Computed values

Ga3Sb2N, sheet; LDA (remark: doubtful); vacuum work function 4.6 eV
YNi2B2C (I4/mmm, no. 139), at 5 GPa; PBEsol; average volume per atom 10 Å³ per atom
Na5LiS6 (Amm2, no. 38); WC; ΔHf -1.0 eV per atom
TiMoN2F4 (Amm2, no. 38); GLLB-SC; computed minimum direct energy gap 3.047 eV